r2SCAN+SOC predicts that CsF₅ in P6₃/mmc has a valence spin splitting of 0.00 meV, a valence spin splitting coefficient α of 0.00 eV Å, a conduction spin splitting of 0.00 meV and a conduction spin splitting coefficient α of 0.00 eV Å.

r2SCAN+SOC gives TaPaIn₂O₈ in Cmmm a valence spin splitting of 0.00 meV, a valence spin splitting coefficient α of 0.00 eV Å, a conduction spin splitting of 0.00 meV and a conduction spin splitting coefficient α of 0.00 eV Å.